[RPBE//rev-vdW-DF2] the reaction N(CH3)2* + CH3OH* → HN(CH3)2* + CH3O* on Mo(111): transition-state energy relative to the separately adsorbed reactants = 0.08 eV
[RPBE//rev-vdW-DF2] step in which adsorbed TiNI3 and adsorbed H react to give adsorbed TiNI2 and adsorbed HI on N/Ti-terminated TiN(100): transition-state energy relative to the separately adsorbed reactants = 1.52 eV
[rev-vdW-DF2] CH2CHCO* + O* -> CH2CCO* + OH* on Rh (111) (remark: this method missed its lab check): transition-state energy relative to the separately adsorbed reactants = 1.66 eV
[rev-vdW-DF2] the reaction Ir(Me-amd)* + H* → Ir* + HMe-amd* on Al/Ir-terminated IrAl(110), HMe-amd: N,N'-dimethylacetamidine, Me-amd: N,N'-dimethylacetamidinate (remark: this method missed its lab check): transition-state energy relative to the separately adsorbed reactants = 1.33 eV
[optB88-vdW//rev-vdW-DF2] CH3C(CH2)C(CH2)CH2* + O* -> CH3C(CH)C(CH2)CH2* + OH* on Ru (10-15) (remark: the same calculation in rev-vdW-DF2 missed its lab check): transition-state energy relative to the separately adsorbed reactants = 1.81 eV
[rev-vdW-DF2] elementary step Al(CH3)2Cl* + TiCl4* → Al(CH3)2Cl2* + TiCl3* on the Al-terminated (110) surface of γ-TiAl (remark: this method missed its lab check; only an estimate, as no saddle converged): transition-state energy relative to the separately adsorbed reactants = 0.98 eV
[r²SCAN+rVV10//rev-vdW-DF2] step in which adsorbed Hf(NH2)I and adsorbed H react to give adsorbed Hf(NH2) and adsorbed HI on Hf/N-terminated HfN(100) (remark: the same calculation in rev-vdW-DF2 missed its lab check; the program warned about an electronic state; close to its periodic image, so may depend on the cell's size; freeing the products takes more than this barrier; probably too high; only an estimate, as no saddle converged; a reactant or product has no intact minimum): transition-state energy relative to the separately adsorbed reactants = 3.02 eV
[RPBE//rev-vdW-DF2] CH3CH2C(O)CHCCC* + O* -> CH3CHC(O)CHCCC* + OH* on Ir (211): transition-state energy relative to the separately adsorbed reactants = 1.90 eV
[RPBE//rev-vdW-DF2] reaction H2O* + O* → 2 OH* on Si-terminated C54-TiSi2(111): transition-state energy relative to the separately adsorbed reactants = 0.12 eV
[rev-vdW-DF2] reaction of adsorbed SiCl with adsorbed H to give adsorbed HCl and adsorbed Si on the Si-terminated (111) surface of CoSi2 (remark: this method missed its lab check): transition-state energy relative to the separately adsorbed reactants = 1.77 eV
[r²SCAN+rVV10//rev-vdW-DF2] the reaction TiF4* + AlH2* → AlH2F* + TiF3* on Al-terminated Al3Ti(110) (remark: the same calculation in rev-vdW-DF2 missed its lab check; the saddle has no imaginary mode on a rigid slab): transition-state energy relative to the separately adsorbed reactants = 0.59 eV
[rev-vdW-DF2] the reaction CoH* + H* → Co* + H2* on Co(0001) (remark: this method missed its lab check; probably too high; only an estimate, as no saddle converged): transition-state energy relative to the separately adsorbed reactants = 0.89 eV